Calculated properties

With the Bethe-Salpeter equation for an X-ray absorption spectrum (on r2SCAN's bands), we obtain for orthorhombic F$_5$H$_4$NO in #42 a BSE-calculated cross-section σ at the first peak of the nitrogen K-edge NEXAFS spectrum of 16.944 Mb.
Calculations on ammonium fluoride-III with the Bethe-Salpeter equation for an X-ray absorption spectrum (on r2SCAN's bands) yield a BSE-calculated cross-section σ at the first peak of the nitrogen K-edge NEXAFS spectrum of 11.486 Mb.